[ωB97M-V without VV10//ωB97X-D3(BJ)] gaseous Rh(cod), name: (1,5-cyclooctadiene)rhodium: dipole moment = 0.54 D